Computed values

At the r2SCAN+rVV10 level, ZrCp(NMe2)3 adsorbed on bare monoclinic HfO2(001) (coverage 0.95 per nm², intact) (remark: partly dissociated, with a bond stretched by over 18%; the surface is metastable, as it has a lower form; a bond of the surface opens) shows a shortest bond from adsorbate Zr to surface O of 2.23 Å, a shortest bond from adsorbate N to surface Hf of 2.17 Å, a largest change in Zr-N bond length on adsorption of 0.497 Å, a largest change in Zr-C bond length on adsorption of 0.067 Å and a largest change in C-N bond length on adsorption of 0.037 Å.